amorphous SiO2 with 4.1 OH per nm², reaction O-H* + Si2H6 → O-SiH2(SiH3)* + H2, 1.45 nm² cell by r2SCAN+rVV10 (remark: this method missed its lab check on barriers; one patch of a glass that a learned potential made; the slab has a lower form) => activation barrier (from the adsorbed state) 1.56 eV, transition-state energy (relative to the separated reactants) 1.05 eV
SiOCN (amorphous, 11 at% H, model formula Si$_{40}$O$_{40}$N$_{18}$C$_{10}$H$_{14}$), reaction Si-C + NH3 → Si-NH2 + H-C of one molecule with one Si-C bond, mean value for 3 representative bonds by rev-vdW-DF2 on r2SCAN+rVV10 geometries (remark: barely checked against measurements; the glass is a bond-switching model; probably about 0.2 eV too low, to judge by coupled cluster on molecules; at some sites it includes the molecule's move from another atom, where it may react more easily) => activation barrier (from the molecule's lowest state beside the bond) 2.50 eV
Si0.5Ge0.5(100)-(2×1), with one H on each dimer atom, reaction Ge-H* + PCl3 → Ge-Cl* + PHCl2, 1.22 nm² cell by rev-vdW-DF2//r2SCAN+rVV10 (remark: r2SCAN+rVV10 missed its lab check on barriers; a lower path may exist; one random arrangement of the alloy) => activation barrier (from the adsorbed state) 1.08 eV, transition-state energy (relative to the separated reactants) 0.76 eV
H-covered Ge(110), reaction Si3H8(g) + H* → Si2H5* + SiH4(g) (exchange with a surface group; the molecule's Si atom gives one of its own H atoms to the leaving group, and takes the surface's) at a surface Ge atom, 1.36 nm² surface cell by HSE06-D3(BJ)//r2SCAN+rVV10 (remark: not checked against measurements) => activation barrier (from the adsorbed state) 1.68 eV, transition-state energy (relative to the separated reactants) 1.17 eV, reverse barrier (from the adsorbed products) 2.00 eV, overall barrier (largest rise from any state to a later one, desorption included) 1.68 eV
Ir(111) with 1.0 F per nm² on its terrace, etch step *IrF + *F → IrF2(g) (the Ir is an adatom, and takes F from the terrace), 1.02 nm² cell by rev-vdW-DF2//r2SCAN+rVV10 (remark: not checked against measurements; a structure isn't fully relaxed) => activation barrier 0.49 eV, reverse barrier (from the adsorbed products) 0.17 eV
otherwise bare Si(001)-(2×1), reaction Cl* + H* → HCl(g) (recombinative desorption) at the two atoms of one dimer (Si-Cl and Si-H), 2.36 nm² surface cell by rev-vdW-DF2//r2SCAN+rVV10 (remark: r2SCAN+rVV10 missed its lab check on barriers; no saddle was found) => activation barrier 2.66 eV
hydroxylated α-Al2O3(0001), with 15.3 bridging OH per nm², reaction O-H* + AlCl3 → O-AlCl2* + HCl (first ligand exchange), 1.37 nm² cell by r2SCAN+rVV10 (remark: this method missed its lab check on barriers) => activation barrier (from the adsorbed state) 1.12 eV, transition-state energy (relative to the separated reactants) -1.86 eV, reverse barrier (from the adsorbed products) 0.30 eV, overall barrier (largest rise from any state to a later one, desorption included) 1.38 eV
β-Si3N4(0001) with 6.0 OH and 6.0 NH per nm², carrying the product of O-H* + MoO2(acac)2 → O-MoO2(acac)* + Hacac, reaction MoO2(acac)* + H2 → MoHO(OH)(acac)*, 1.50 nm² cell by r2SCAN+rVV10 (remark: not checked against measurements; the slab has a lower form) => activation barrier (from the adsorbed state) 1.51 eV, transition-state energy (relative to the separated reactants) 1.47 eV, reaction energy (from the separated reactants to the adsorbed products) 0.37 eV